First-principles data

Task: estimate the PBEsol result for Al₂InN₅Sc₂ in R3̄m, rhombohedral.
Answer: Debye temperature from elastic constants 802.1 K

Q: What does HSE06 give for Al₂FePd in P4/mmm, tetragonal?
A: The Debye temperature from elastic constants is 551.9 K.

Task: estimate the PBEsol result for MoTaTiW in F4̄3m, cubic.
Answer: Debye temperature from elastic constants 282.8 K

Task: estimate the PBEsol result for CsLaO₂ in R3̄m, rhombohedral.
Answer: Debye temperature from elastic constants 286.4 K

Task: estimate the PBEsol result for Br₆CdGeLi₂ in R3, rhombohedral.
Answer: Debye temperature from elastic constants 186.2 K

Task: estimate the PBEsol result for Cd2Zn2SeTe3 in Pmm2.
Answer: Debye temperature from elastic constants 194.4 K

Task: estimate the HSE06 result for CuRbS in P6₃/mmc, hexagonal.
Answer: Debye temperature from elastic constants 284.4 K

Task: estimate the HSE06 result for Ba₄PPt in P2/m, monoclinic.
Answer: Debye temperature from elastic constants 98.22 K

Task: estimate the rVV10 result for GeInS₃ in P3̄1m, trigonal.
Answer: Debye temperature from elastic constants 288.5 K

Q: What does PET-OMAD-S (machine-learned potential) give for K2CdCl4 in C2/m?
A: The Debye temperature from elastic constants is 191.2 K.

Q: What does PBEsol give for TiZn₅ in Cmmm, orthorhombic?
A: The Debye temperature from elastic constants is 379.7 K.

Q: What does MACE-MPA-0 (machine-learned potential) give for Ba₂Br₂O₂Zn in C2/m, monoclinic?
A: The Debye temperature from elastic constants is 174.0 K.

Task: estimate the PBEsol result for BaNb₂O₆ in C2/m, monoclinic.
Answer: Debye temperature from elastic constants 379.8 K

Task: estimate the r²SCAN result for ClK₂ORb in P4/mbm, tetragonal.
Answer: Debye temperature from elastic constants 232.8 K

Q: What does PBEsol give for AgBr₃ILi₃ in Cm, monoclinic?
A: The Debye temperature from elastic constants is 134.5 K.

Q: What does HSE03 give for CMgScSnTi in Pmmm, orthorhombic?
A: The Debye temperature from elastic constants is 538.7 K.

Q: What does PBEsol give for Be₄CdS₅ in I4̄m2, tetragonal?
A: The Debye temperature from elastic constants is 507.8 K.

Task: estimate the PBEsol result for VCrC in P3m1.
Answer: Debye temperature from elastic constants 760.9 K

Task: estimate the HSE06 result for Pd₂PtSc in P4/mmm, tetragonal.
Answer: Debye temperature from elastic constants 328.6 K

Q: What does PBEsol give for GaNTi₂ in R3m, rhombohedral?
A: The Debye temperature from elastic constants is 632.2 K.

Task: estimate the PBEsol result for AlMoNb₂ in P4/mmm, tetragonal.
Answer: Debye temperature from elastic constants 388.9 K

Q: What does PBEsol give for GeLiNO in Pmmn, orthorhombic?
A: The Debye temperature from elastic constants is 738.2 K.

Task: estimate the PET-OMat-S+D3(BJ) (machine-learned potential) result for As₂In₃P in Pmm2, orthorhombic.
Answer: Debye temperature from elastic constants 248.8 K

Task: estimate the PBEsol result for BaLaMg₂ in P4/mmm, tetragonal.
Answer: Debye temperature from elastic constants 197.6 K

Q: What does PBEsol give for Mo₂P₄TaZr in Amm2, orthorhombic?
A: The Debye temperature from elastic constants is 521.6 K.

Task: estimate the PBEsol result for At₃Cs₂K in P3̄m1, trigonal.
Answer: Debye temperature from elastic constants 83.69 K

Task: estimate the PBEsol result for AsNaTe₂ in R3̄m, rhombohedral.
Answer: Debye temperature from elastic constants 215.7 K

Q: What does PBEsol give for S₄SnThTl₂ in P2/m, monoclinic?
A: The Debye temperature from elastic constants is 201.5 K.

Task: estimate the PBEsol result for InGa2Zn in R-3m.
Answer: Debye temperature from elastic constants 175.1 K

Task: estimate the PET-OMat-S+D3(BJ) (machine-learned potential) result for BeTe₂Zn in I4̄2d, tetragonal.
Answer: Debye temperature from elastic constants 268.1 K

Q: What does PBEsol give for K₄Na₂PSb in P6̄m2, hexagonal?
A: The Debye temperature from elastic constants is 220.8 K.

Task: estimate the PBEsol result for Au₅Os in Cmmm, orthorhombic.
Answer: Debye temperature from elastic constants 183.1 K